When Ga2B4N3P3 in No. 8 is calculated with DFT (PBEsol), the mean atomic volume is 10.6 Å3/atom. When titanium dichloride in No. 164 (under 0.5 GPa pressure) is calculated with PBE+D3(BJ), the mean atomic volume is 18.7 Å3/atom. We ran PBE+D4 on ordered Cd0.5Zn0.5S in No. 156 and found that its mean atomic volume is 22.2 Å3/atom. When ordered Cd0.5Zn0.5Se in No. 115 is calculated with PBE+D4, the mean atomic volume is 25.6 Å3/atom.